Simulation summary

compound & symmetry & case & theory & remark & result \\
\hline
rhombohedral Mn$_{2}$Cr$_{3}$GaS$_{8}$ & R$\bar{3}$m & - & rev-vdW-DF2 & not the ground state & net spin moment 1.35 μB/atom \\
orthorhombic N & Immm & pressurized to 3 GPa & r2SCAN+D3(BJ) & doubtful & directional harmonic mean hole mass ⟨1/m$_{h}$*⟩⁻¹ 3.345 mₑ \\